Within DFT (r2SCAN), a Zn atom (bonded to 4 O; 3.89 Å from the defect) at an O vacancy (charge 0; the missing O was bonded to 2 In and 1 Ga; nearest metals In at 1.9 Å, In at 2.0 Å, Ga at 2.9 Å, Zn at 3.9 Å and Zn at 4.0 Å) in amorphous InGaZnO4 of low density (5.53 g/cm³) (remark: such values missed their lab check; a learned potential made the glass) is found to have a ⁶⁷Zn quadrupole coupling constant (C_Q) of -7.2 MHz and a quadrupolar asymmetry of 0.60.